Ruddlesden–Popper Sr3Ti2O7 [I4/mmm], Co substituting for Ti, 1 in 4 by DFT-PBEsol -> ΔE_sub 7.19 eV
SrZn2P2 [I4/mmm, tetragonal], (100) surface plane, slab thickness = 11.7 Å by DFT-PBEsol -> E_surf 0.96 J m⁻²
In4FeRu3Ga4 [Imm2, orthorhombic] by PET-OMat-S (machine-learned potential) -> formation energy per atom 0.02 eV atom⁻¹
Y2IrGa3 [P63/mmc], Si substituting for Ga, 1 in 18 by r2SCAN+D3(BJ)-ATM+SOC (remark: doubtful: it includes the strain energy of another functional's geometry) -> ΔE_sub 0.35 eV